crystal	space group	method	volume per atom [Å^3/atom]
Tm₂Fe₁₂Co₅ intermetallic	R-3m, No. 166	GGA-PBE	13